Simulation summary

Formula	Space group	Method	Result
Y2Ti2O5Se2	I4/mmm	r2SCAN meta-GGA	hole mass (in the ab plane) 0.51 m_e; hole mass (along c) 26 m_e
trigonal PbAm3I8	P3m1	r2SCAN+rVV10	electrons per atom (filled shells, Pb 6s) 2.0; band centre from the valence band top (filled shells, Pb 6s) -9.06 eV; electrons per atom (filled shells, Pb 6p) 1.6; electrons per atom (filled shells, Am 6d) 1.5; electrons per atom (filled shells, Am 5f) 7.0; band centre from the valence band top (filled shells, Am 5f) -0.35 eV
tetragonal La4YAg	P4/mmm	r2SCAN meta-GGA	colour CIELAB (L*) 83; colour CIELAB (a*) 0.00; colour CIELAB (b*) 2; colour CIELAB (C*) 2
cubic Ba2ScIrO6	Fm-3m	r2SCAN meta-GGA	interband ε2 (0.5 eV) 2.2; interband ε2 (0.75 eV) 0.40; interband ε2 (1 eV) 0.08; interband ε2 (1.25 eV) 0.01; interband ε2 (1.5 eV) 0.01; interband ε2 (2 eV) 1.3
cubic Co7Al	Fm-3m	r2SCAN meta-GGA	site moments (Al) -0.08 μB
Pd2CuGa6	P-3m1	r2SCAN meta-GGA	nearest neighbours (Cu–Ga) 2.49 Å; nearest neighbours (Pd–Ga) 2.53 Å
tetragonal BaZnBi2	P4/nmm	r2SCAN+rVV10	mean Bader charge (Ba) 1.25 e; mean Bader charge (Zn) 0.21 e; mean Bader charge (Bi) -0.73 e
LiMgAsO4	Cmcm	r2SCAN meta-GGA	electron density of states mass 0.48 m_e; effective density of conduction states at 300 K 8.3e+18 per cm³; distance to the next conduction band 1.87 eV; hole mass 2.3 m_e; hole density of states mass 4.8 m_e; effective density of valence states at 300 K 2.6e+20 per cm³
tetragonal Sr2Ir4ZnSn3	P-4m2	r2SCAN meta-GGA	mean Bader charge (Sr) 1.43 e; mean Bader charge (Ir) -1.19 e; mean Bader charge (Zn) 0.36 e; mean Bader charge (Sn) 0.52 e
CaAg2Zn2	I4/mmm	r2SCAN meta-GGA	states at the Fermi level 0.43 per eV per atom
Pt5Zn4In	P4/mmm	r2SCAN meta-GGA	electrons per atom (filled shells, Pt 5d) 9.3; band centre from the Fermi level (filled shells, Pt 5d) -3.54 eV; electrons per atom (filled shells, Zn 3d) 10; band centre from the Fermi level (filled shells, Zn 3d) -7.48 eV; electrons per atom (filled shells, In 5s) 1.0; band centre from the Fermi level (filled shells, In 5s) -7.55 eV
RhTe5	Cmmm	r2SCAN+rVV10	mean Bader basin volume (Rh) 19.1 Å³; mean Bader basin volume (Te) 31.0 Å³
monoclinic Rb2ZnI4 (rubidium tetraiodozincate)	P21/m	r2SCAN+SOC	valence spin splitting 0.00 meV; valence spin splitting coefficient α 0.00 eV Å; conduction spin splitting 0.00 meV; conduction spin splitting coefficient α 0.00 eV Å
Y3Rh7Pd2	R-3m	r2SCAN meta-GGA	colour CIELAB (L*) 84; colour CIELAB (a*) 0.00; colour CIELAB (b*) 4; colour CIELAB (C*) 4
tetragonal Eu2TeF2	I4/mmm	r2SCAN shifted to the HSE06 gap	calculated onset above band gap 0.17 eV; onset of direct absorption at 10 per μm 2.71 eV; direct absorption at 589 nm 0.00 per μm; efficiency of an ideal solar cell 0.5 μm thick by direct absorption 13.3 %
monoclinic Na2NdBiS4	P2/m	r2SCAN meta-GGA	hole mass (at 9° from a) 0.28 m_e; hole mass (at 9° from the normal to the ab plane) 1.3 m_e; hole mass (along b) 1.6 m_e